wurtzite AlN with Zn on 25% of the cation sites and Ti on 25% of the cation sites, stress-free, one quasi-random Al24Zn12Ti12N48 cell, single domain by HSE06 (remark: not checked against measurements) -> piezoelectric coefficient e<sub>33</sub> 1.52 C/m², piezoelectric coefficient e<sub>31</sub> -0.44 C/m², piezoelectric coefficient e<sub>15</sub> -0.18 C/m², e31,f piezoelectric coefficient of a substrate-clamped film -1.15 C/m²
fluorinated (111) surface of cubic bixbyite In<sub>2</sub>O<sub>3</sub>, 3.4 F atoms/nm², ligand transfer F* + SiCl2(CH3)2 → Cl* + SiFCl(CH3)2, which hands Cl to a top In atom (originally bonded to 3 O and 3 F), 1.78 nm² cell by HSE06-D3(BJ)//r2SCAN+rVV10 (remark: r2SCAN+rVV10 missed its lab check on barriers) -> energy barrier from the adsorbed state 0.79 eV, relative energy of the transition state, with the separated reactants as zero 0.24 eV, reverse activation energy from the adsorbed products 1.69 eV, overall barrier including desorption (largest rise from any state to a later one) 0.79 eV
amorphous multicomponent oxide with In, Ga and Zn cations in a mole ratio of 1:3:2, Ga atom (bonded to 4 O; 2.98 Å from the defect) at interstitial H (charge -1; as a hydroxyl; nearest metals Ga at 2.3 Å, Zn at 2.5 Å, Ga at 2.8 Å, Zn at 2.8 Å and Ga at 2.9 Å) by HSE06 on r2SCAN geometries (remark: such values missed their lab check; a learned potential made the glass; metals trap two of the electrons, and in HSE06 such forms are almost never as stable as charge +1) -> C_Q(⁷¹Ga) 19.8 MHz
amorphous In-Ga-Zn oxide (In:Ga:Zn = 5:1:6), O atom (bonded to 1 In and 3 Zn; 3.35 Å from the defect) at an O vacancy (charge +2; the missing O was bonded to 2 In and 1 Ga; nearest metals In at 2.2 Å, Ga at 2.5 Å, Zn at 3.2 Å, Zn at 3.3 Å and In at 3.3 Å) by LAK on r2SCAN geometries (remark: such values missed their lab check; a learned potential made the glass; includes a lasting rearrangement of the glass) -> ¹⁷O NMR quadrupolar coupling parameter C_Q 3.24 MHz
β-Si3N4(0001) with 6.0 OH and 6.0 NH per nm², carrying the product of Mo(CO)6 → Mo(CO)5* + CO, reaction Mo(CO)5* + H2 → Mo(CO)4(H2)* + CO, 1.50 nm² cell by r2SCAN+rVV10 (remark: the slab has a lower form) -> atoms-in-molecules (AIM) charge of the reacting Mo atom at the transition state 1.40 e, atoms-in-molecules (AIM) charge of the reacting C atom at the transition state 1.17 e
amorphous InGaZnO4 of low density (4.75 g/cm³), Zn atom (bonded to 4 O; 2.66 Å from the defect) at interstitial H (charge +1; as a hydroxyl; nearest metals Ga at 2.4 Å, Ga at 2.6 Å, Zn at 2.7 Å, Zn at 2.9 Å and In at 3.2 Å) by r²SCAN (remark: not checked against measurements; a learned potential made the glass; without the cell's charged background, about 0.2 eV higher per unit of positive charge; with the core hole its sign may differ) -> initial-state zinc 1s core-electron binding energy minus its mean value in the film without defects 0.65 eV, Zn 1s binding energy shift in the initial-state approximation, relative to the same atom without the defect 0.50 eV
Rh (Fm-3m), ruthenium impurity atoms dissolved by optB86b-vdW on r2SCAN geometries (remark: the same calculation in r2SCAN missed its lab check on differences between solutes) -> activation energy for vacancy-mediated diffusion at equilibrium, referenced to the most stable site 4.24 eV
Al<sub>2</sub>O<sub>3</sub>(0001) (α phase, clean surface), ordered monolayer of the thiol C12H23F3S (R-SH → RS* + H*, R = 12,12,12-trifluorododecyl, H* on a surface anion), 2.56 molecules per nm², 1 per cell by optB88-vdW on rev-vdW-DF2 geometries (remark: this kind of calculation missed its lab check; such changes were mostly too negative) -> coating-induced vacuum level shift without band bending 1.33 eV
Ir (Fm-3m), free-standing (100) slab, 4.04 nm thick,, 21 atomic layers, 300 K, current along [011] by r²SCAN (remark: not checked against measurements; a lower magnetic state may have been missed) -> width-normalized ballistic conductance 88.5 G₀/nm, ballistic conductance per unit cross-sectional area 1.69 ×10¹⁵ S/m², ballistic conductance per unit area relative to bulk 0.845, electrical conductivity normalized to the bulk value for the same constant relaxation time 0.734
missing oxygen atom in amorphous In-Ga-Zn oxide with In, Ga and Zn in the atomic ratio 2:1:3, 162-atom sample no. 4, Fermi level at the conduction band minimum, against ½O2 by HISS (remark: a learned potential made the glass; not checked against measurements) -> formation energy at the most stable site in charge state 0 2.81 eV
amorphous SiO2 with 4.1 OH per nm², reaction O-H* + Hf(MeCp)2Me(OMe) → O-Hf(MeCp)2(OMe)* + CH4 (Hf(MeCp)2Me(OMe) = methoxo(methyl)bis(methylcyclopentadienyl)hafnium) at a full inhibitor layer of acetic acid (bound by AcOH + OH* → C2H3O2* + H2O; 3.4 per nm²), 1.45 nm² cell, gas at 10 Pa by transition-state theory on ωB97M-V//r2SCAN+rVV10 (remark: not checked against measurements; a spectator ligand has slipped on or left its metal; one patch of a glass that a learned potential made; the slab has a lower form; with estimated vibrations) -> log10 of the reverse rate constant in s⁻¹ at 250 °C -4.8
free-standing monolayer 1T-ZrS2 by r2SCAN+rVV10 (remark: such values missed their lab check) -> VBM relative to the vacuum level -6.80 eV